First-principles data

1. pristine (-111) facet of m-ZrO2, surface Zr atom (bonded to 5 O, and to F of the adsorbate; 1.4 Å below the adsorbate-free surface's top heavy atom) beside reacted XeF2 (split into Xe (on Zr) and 2 × F (on Zr)), 0.75 nm⁻² coverage: r2SCAN ΔSCF on r2SCAN+rVV10 geometries (remark: its lab check passed, but had no case like this; its calibration, in a metal, may not carry over; other products may be lower; less sure for a transition metal in a compound) core-level Zr 3d5/2 binding energy (from the vacuum level of the adsorbate-free surface, calibrated to one measured line) 186.83 eV